Calculated properties

Compound  Space group  Functional  DOS within ~0.2 eV of E$_F$ [states/eV per atom]  ⟨v$_F$⟩ [10⁵ m/s]  Isotropically averaged Drude plasma energy [eV]  ab-plane unscreened plasma frequency [eV]  c-axis Drude plasma frequency [eV]  Direction-averaged resistivity scaling figure of merit (ρ$_{0λ}$) [10⁻¹⁶ Ω m²]
ScCu$_2$Ga  P4/mmm, no. 123  DFT (r2SCAN)  0.385  5.824  5.253  5.584  4.519  12.84